| crystal | symmetry | system | functional | formation energy with Fermi level in mid gap [eV] |
|---|---|---|---|---|
| Zn2TeS | Cm | interstitial H, in the growth that favours it most | r2SCAN with HSE06 band edges | 2.13 |